At the DFT (r2SCAN) level, Fe₅ZrMn₄ [P4/mmm] (under 6 GPa pressure) shows a DOS near E_F (about ±0.2 eV) of 0.828 states/eV per atom, a spin polarisation near the Fermi level of 15.54 %, a Hill-averaged shear modulus G_H of 71.64 GPa, a modulus of elasticity (Hill average) of 120.9 GPa, an elastic tensor component C11 of 89.06 GPa and an elastic tensor component C12 of 1.58 GPa.

At the DFT-PBEsol level, HgZnCuBS₄ [I4̄] shows a hole effective mass m_h* harmonically averaged over directions of 0.616 m0.

According to DFT (r2SCAN), MoTa₂Ti [P4/mmm] has a D_calc of 12.23 g/cm3 and an average nearest-neighbour interatomic distance of 2.789 Å.

At the DFT (r2SCAN) level, a sheet of ScInSnTe₄ shows an average nearest-neighbour interatomic distance of 2.974 Å, a geometric thickness (center to center of the outermost atoms) of 10.64 Å, a length of lattice vector a of 4.292 Å and a mean Sc-site bond distance (CN = 6) of 2.985 Å.